[r2SCAN+rVV10] Hg2CdS3 in P3m1: calculated widest gap in the density of states around E_F = 0.224 eV, calculated ε(lowest unoccupied) − ε(highest occupied) = 0.224 eV
[PBEsol] ordered Ge2.5Si0.5C in P3m1, neutral Ge vacancy (VGe) (next to 3 Ge and 1 Si), 32-atom cell, from the pure elements (remark: doubtful): ΔE_f = -0.3 eV
[PBE+D4] Al2BaTe4(100) slab in I422, 8.5 Å film: E_vac − E_VBM = 5.5 eV
[PBEsol] ordered AlTe0.5Se0.5, Sb dopant on a Se site (SbSe) in a sheet, 1 in 9 (remark: doubtful): E_vac − E_CBM = 5.0 eV
[PBEsol] defect chalcopyrite In2ZnTe4, neutral In vacancy (VIn) (site 1 of 2), 35-atom cell, from the pure elements: ΔE_f = 2.8 eV
[PBE] ordered Li2CdSi0.5Ge0.5O4 in C2: mean Ge–neighbor distance (4 nearest neighbors) = 1.785 Å, mean Si–neighbor distance (4 nearest neighbors) = 1.660 Å
[PBE] Co2MoTiSi2(100) slab in Pmn2_1, 5.4 Å film: electron work function = 4.6 eV
[PET-OMat-S (machine-learned potential)] Mo6GaSb in Pm-3, neutral Mo-on-Ga antisite, 32-atom cell, from the pure elements: ΔE_f = 0.9 eV
[r2SCAN+rVV10] ordered HfSe0.25S0.75Te in P3m1, two-dimensional (2D) nanosheet, 1 layer: calculated band-gap energy = 0.0 eV
[PBE] ordered Sn0.25Si0.25Ge0.5O2 in P2/m: calculated band-gap energy = 1.4 eV
[r2SCAN+D4] ordered H2Mg0.5Zn0.5O2 in C2/m, Ga dopant on a Mg site (GaMg), 1 in 4: calculated widest gap in the density of states around E_F = 2.882 eV, calculated ε(lowest unoccupied) − ε(highest occupied) = 0.000 eV
[WC] GaIn3N3As in Pm, Cd dopant on an In site (CdIn) (next to 3 N), 8.33% Cd (remark: doubtful: the cells may differ in a second way, such as a distortion that only some of them made, so their differences needn't come from the stated change): DOS within ~0.4 eV of E_F = 0.095 states/eV per atom
[r2SCAN+SOC] V5B2Si in Fmmm: DOS within ~0.4 eV of E_F = 0.399 states/eV per atom
[PBE] HfSnGe2Si4O16 in C2: harmonic mean of the directional hole effective masses = 3.693 m_0, VRH shear modulus G = 21.94 GPa, VRH Young's modulus = 42.62 GPa, highest Gamma-point phonon wavenumber of the calculated cell = 1068 cm-1, ΔH_mix relative to SnGeSi2O8 (C2) and HfGeSi2O8 (C2) = 0.430 meV/atom
[LAK] Al9Ba5 in R-3m (remark: doubtful: it includes the strain energy of another functional's geometry): E_f = -0.2 eV/atom
[bond-order (force field)] ordered Cd0.5Zn0.5Te in Cm: average volume per atom = 31 Å³/atom
[PBEsol] ordered Sn0.125Si0.375Ge0.5 in R3m: cell length a = 4.012 Å, length of lattice vector c = 39.52 Å
[PBEsol] ordered Sn0.5Si0.5O2 in Fmmm (remark: doubtful): harmonic mean of the directional hole effective masses = 1.541 m_0
[PBE+D3(BJ)] Ge2P2Te in P-3m1: average volume per atom = 22 Å³/atom
[PBEsol] AlB2-type VB2 in P6/mmm, neutral N interstitial, 24-atom cell, B-rich (remark: doubtful: it includes the strain energy of another functional's geometry): ΔE_f = 4.6 eV
[PBEsol] ZrB2, (11-20) surface slab, about 8 Å thick: electron work function = 4.0 eV
[LDA+U] NaMgVO4 in Cmcm, neutral V vacancy, 28-atom cell (remark: doubtful: the cell, or its vacuum, may be too small for this result): calculated widest gap in the density of states around E_F = 1.768 eV, calculated ε(lowest unoccupied) − ε(highest occupied) = 0.143 eV
[LAK] demicheleite-(I) (BiSI), (010) surface plane, 4.2 Å film (remark: doubtful: it includes the strain energy of another functional's geometry): surface energy σ = 0.2 J/m^2
[PBE] MoP2 in Cmc21, (010) surface, 22.3 Å film (remark: doubtful: it includes the strain energy of another functional's geometry): surface energy σ = 1.3 J/m^2